First-principles data

* Zn2Rb4Cs2O5 (C2/m, no. 12): r2SCAN shifted to the HSE06 gap refractive index at 589 nm (at 38° from c) 1.78, refractive index at 589 nm (along b) 1.85, refractive index at 589 nm (at 39° from a) 1.87
* Ba6AuP2 (C2/m): r2SCAN+rVV10 magnetic moment 0.00 μB/atom